Computed values

Zn3MoO6 in R3, +2% biaxial strain in the (0001) plane, other dimensions held | hybrid DFT (HSE06) | calculated smallest direct gap: 3.351 eV
CsGeH3 in R3m, #160 | hybrid DFT (HSE06) | calculated smallest direct gap: 2.764 eV | m_h* (harmonic average over directions): 0.476 m0
RbCdSbBr3Cl3 in P1 | DFT (r2SCAN) | calculated smallest direct gap: 3.462 eV
Bi2Li2O2SSe in P4mm, #99 | BEEF-vdW | calculated smallest direct gap: 1.548 eV
ZrHfSi2O8 in I-4, #82, biaxial ε_∥ = +1.2%, (001) plane | DFT (r2SCAN) | calculated smallest direct gap: 4.910 eV
HfTiSnS6 in R3 | vdW-DF2 | calculated smallest direct gap: 0.720 eV
ordered Sc0.5Ga0.5N in R-3m, #166, uniaxially strained by +0.8% along [11-20] | GW (G₀W₀@HSE06) | calculated smallest direct gap: 4.347 eV
Sn2Pb3MgS6 in P3m1, #156, using the MgPb3Sn2Se6 cell parameters | DFT (PBEsol) | calculated smallest direct gap: 0.856 eV
Al2In4AsSb5 in P3m1, #156, biaxial ε_∥ = -2%, (0001) plane | HISS | calculated smallest direct gap: 0.620 eV | elastic strain energy: 9.621 meV per atom | average of the two in-plane principal stresses (tension taken as positive): -2.513 GPa
PbCa4TeSe4 in I4/m, #87 | hybrid DFT (HSE06) | calculated smallest direct gap: 2.239 eV
SnCaNa2STe3 in Cm, #8, biaxial ε_∥ = +2%, (100) plane | B3LYP | calculated smallest direct gap: 2.200 eV
CdCs2O2 in I4/mmm, #139 | hybrid DFT (HSE06) | calculated smallest direct gap: 3.008 eV